Crystal	Symmetry	System	Theory	Result
Co2Cu5Al5	P3m1	Pt substituting for Co (next to 6 Al and 6 Co), 25% Pt	LDA	density of states N(E) averaged over approximately EF ± 0.4 eV 0.523 states/eV per atom; spin polarisation near the Fermi level -16.22 %; net spin magnetisation per cell 1.884 Bohr magnetons; largest single-site spin moment (m_max) 0.735 Bohr magnetons
A15 AuTi3	-	silver dopant on a titanium site, 1 out of 24	SOGGA	density of states N(E) averaged over approximately EF ± 0.4 eV 1.117 states/eV per atom
Ni6SbSi	P4/mmm	bismuth dopant on an antimony site, 1 out of 4	HSE06	density of states N(E) averaged over approximately EF ± 0.4 eV 0.362 states/eV per atom
CoFe2O9Sr3	P-3m1	-	PBEsol	density of states N(E) averaged over approximately EF ± 0.4 eV 0.318 states/eV per atom; spin polarisation near the Fermi level -52.86 %; largest single-site spin moment (m_max) 2.517 Bohr magnetons
Fe2B2O5	P-1	neutral O vacancy (site 2 of 5), 36-atom cell	LDA	density of states N(E) averaged over approximately EF ± 0.4 eV 0.337 states/eV per atom; spin polarisation near the Fermi level -84.85 %; net spin magnetisation per cell 31.77 Bohr magnetons; largest single-site spin moment (m_max) 3.666 Bohr magnetons
Y2CoPdC	C2/m	-	PBEsol	density of states N(E) averaged over approximately EF ± 0.4 eV 0.495 states/eV per atom
Zr3Ti3Au2	Pmm2	neutral Au vacancy (site 2 of 2), 32-atom cell	PBEsol	density of states N(E) averaged over approximately EF ± 0.4 eV 1.154 states/eV per atom
TaNbSnTe6	Cm	-	rVV10	density of states N(E) averaged over approximately EF ± 0.4 eV 0.562 states/eV per atom; VRH shear modulus G 15.97 GPa; Young's modulus (Voigt–Reuss–Hill average) 41.30 GPa; maximum phonon frequency at Γ (simulation cell) 216.7 cm^-1; mixing enthalpy with respect to C2/m Ta2SnTe6 and C2/m Nb2SnTe6 -0.476 meV per atom; isotropic Poisson ratio (VRH) 0.293
AuCoIr2La6	R3	lithium dopant on a gold site, 1 out of 4	BEEF-vdW	density of states N(E) averaged over approximately EF ± 0.4 eV 0.860 states/eV per atom
Ba8CuPt15	R-3m	-	r2SCAN	density of states N(E) averaged over approximately EF ± 0.4 eV 0.427 states/eV per atom
BaGe4Rh6	P-6m2	neutral barium-on-rhodium antisite defect (5-fold site), 33 atoms per supercell	r2SCAN+SOC	density of states N(E) averaged over approximately EF ± 0.4 eV 0.420 states/eV per atom
AuNi2Sc	P4/mmm	neutral scandium vacancy defect, 32 atoms per supercell	vdW-DF	density of states N(E) averaged over approximately EF ± 0.4 eV 0.622 states/eV per atom
As3TeY4	P63/mmc	neutral arsenic vacancy defect (site 1 of 2), 48 atoms per supercell	PBEsol	density of states N(E) averaged over approximately EF ± 0.4 eV 0.305 states/eV per atom
CuGePSe	R3m	As substituting for Se, 1 in 13	HISS	density of states N(E) averaged over approximately EF ± 0.4 eV 0.103 states/eV per atom
MnFeAl12	Amm2	neutral Al vacancy (next to 9 Al, 1 Fe and 1 Mn), 28-atom cell	BEEF-vdW	density of states N(E) averaged over approximately EF ± 0.4 eV 0.377 states/eV per atom
Pt9Sc2Y	P4/mmm	manganese dopant on a scandium site, 1 out of 4	r2SCAN	density of states N(E) averaged over approximately EF ± 0.4 eV 0.667 states/eV per atom; spin polarisation near the Fermi level 4.45 %; net spin magnetisation per cell 4.949 Bohr magnetons; largest single-site spin moment (m_max) 4.275 Bohr magnetons